{"formula": "perovskite EuMnO3", "xc": "DFT (PBEsol)", "net magnetic moment μ [μB/atom]": 0.65}